La8Mg2Sc [#12]
functional: r2SCAN
average net Bader charge per La atom: 0.10 e
average net Bader charge per Sc atom: 0.15 e
average net Bader charge per Mg atom: -0.47 e

Y6MgAl5 [Cmmm]
functional: r2SCAN
reflectance (λ = 450 nm): 58 %
reflectance (λ = 550 nm): 61 %
reflectance (λ = 633 nm): 61 %
reflectance (λ = 650 nm): 62 %

Ge4La2Ta3 [#14]
functional: r2SCAN
lanthanum 5d density of states at the Fermi energy per eV per lanthanum atom: 0.53
lanthanum 4f density of states at the Fermi energy per eV per lanthanum atom: 0.078
tantalum 5d density of states at the Fermi energy per eV per tantalum atom: 0.96
germanium 4s density of states at the Fermi energy per eV per germanium atom: 0.011
germanium 4p density of states at the Fermi energy per eV per germanium atom: 0.13

Br2Cl2CrRb2 [#64]
functional: r²SCAN+U+rVV10
average net Bader charge per Rb atom: 0.86 e
average net Bader charge per Cr atom: 1.34 e
average net Bader charge per Br atom: -0.75 e
average net Bader charge per Cl atom: -0.78 e

TlSnVBr6 [P312]
functional: r²SCAN+U+rVV10
m_e* in the ab plane: 5.1 m0
electron effective mass m_e* along the c direction: 38 m0

ScCu2Zn2 [P21/m]
functional: r2SCAN
spectral width of the indefinite-permittivity range: 0.00 eV
absorptive part ε_2 of the interband dielectric function averaged from 800 to 2500 nm: 35

Nb4Ta5Ti [#12]
functional: r2SCAN
reflectance (λ = 450 nm): 48 %
reflectance (λ = 550 nm): 43 %
reflectance (λ = 633 nm): 53 %
reflectance (λ = 650 nm): 57 %

Bi3Pt3Sr [#176]
functional: r²SCAN+rVV10
interband part of Im ε(ω) at a photon energy of 0.5 eV: 74
interband part of Im ε(ω) at a photon energy of 0.75 eV: 41
interband part of Im ε(ω) at a photon energy of 1 eV: 24
interband part of Im ε(ω) at a photon energy of 1.25 eV: 18
interband part of Im ε(ω) at a photon energy of 1.5 eV: 16
interband part of Im ε(ω) at a photon energy of 2 eV: 18